Computed values

ordered Mg0.125Zn0.875Se (F-43m), neutral selenium-site vacancy, Wyckoff 16e, x = 0.13, y = 0.13, z = 0.13, selenium-rich growth conditions by DFT-r2SCAN => defect formation energy without geometry optimisation 4.55 eV, change in net magnetisation 0.0 Bohr magnetons
Sr2YNbO6 (P21/c), neutral oxygen-site vacancy, Wyckoff 4e, x = 0.18, y = 0.02, z = 0.27, oxygen-rich growth conditions by DFT-r2SCAN => defect formation energy without geometry optimisation 6.96 eV, change in net magnetisation 0.0 Bohr magnetons